Simulation summary

## bixbyite In2O3 [Ia-3], Fe incorporated on the In sublattice, S6-symmetric In site, charge +1, 4 unpaired electrons, no free-carrier scattering, 1e20 defects/cm³
HSE06 (partly with r²SCAN force constants) + T-matrix and Boltzmann transport results
remark: the same calculation in r2SCAN missed its lab check on dopants that give free carriers; leaves out scattering by the defect's spin or reorientation; the change in the bonds probably reaches beyond the atoms calculated
average phonon-defect scattering rate at 0.5 THz due to the mass difference only: 0.0038 ns⁻¹
average phonon-defect scattering rate at 1 THz due to the mass difference only: 0.059 ns⁻¹
average phonon-defect scattering rate at 1.5 THz due to the mass difference only: 0.29 ns⁻¹
average phonon-defect scattering rate at 2 THz due to the mass difference only: 0.98 ns⁻¹
average phonon-defect scattering rate at 3 THz due to the mass difference only: 9.6 ns⁻¹
average phonon-defect scattering rate at 4 THz due to the mass difference only: 22 ns⁻¹

## ZnInGaO4 (zinc indium gallium oxide) [R3m], Zr incorporated on the Zn sublattice, ordered model, charge +2, no free-carrier scattering, 1e20 defects/cm³
HSE06 (partly with r²SCAN force constants) + T-matrix and Boltzmann transport results
remark: the same calculation in r2SCAN missed its lab check on dopants that give free carriers; the real, disordered material conducts heat much less well
average phonon-defect scattering rate at 1.5 THz due to the mass difference only: 0.093 ns⁻¹

## zinc-blende Ge0.5Si0.5, Co incorporated on the Ge sublattice, ordered model, neutral, 1 unpaired electron, 1e20 defects/cm³
PBEsol (partly with r²SCAN force constants) + T-matrix and Boltzmann transport results
remark: the same calculation in r2SCAN missed its lab check; leaves out scattering by the defect's spin or reorientation; rough, as its electronic state depends on the k-points; the real, disordered material conducts heat much less well
average phonon-defect scattering rate at 0.5 THz due to the mass difference only: 0.00043 ns⁻¹
average phonon-defect scattering rate at 1 THz due to the mass difference only: 0.0074 ns⁻¹
average phonon-defect scattering rate at 1.5 THz due to the mass difference only: 0.044 ns⁻¹
average phonon-defect scattering rate at 2 THz due to the mass difference only: 0.23 ns⁻¹
average phonon-defect scattering rate at 3 THz due to the mass difference only: 3.4 ns⁻¹
average phonon-defect scattering rate at 4 THz due to the mass difference only: 4.9 ns⁻¹

## wurtzite ZnO [P63mc], Pt incorporated on the Zn sublattice, charge -1, 1 unpaired electron, Pt relaxed off the site, no free-carrier scattering, 1e20 defects/cm³
PBEsol (partly with r²SCAN force constants) + T-matrix and Boltzmann transport results
remark: the same calculation in r2SCAN missed its lab check on dopants that give free carriers; leaves out scattering by the defect's spin or reorientation; the longest shear waves are probably too slow
average phonon-defect scattering rate at 0.5 THz due to the mass difference only: 0.054 ns⁻¹
average phonon-defect scattering rate at 1 THz due to the mass difference only: 1.1 ns⁻¹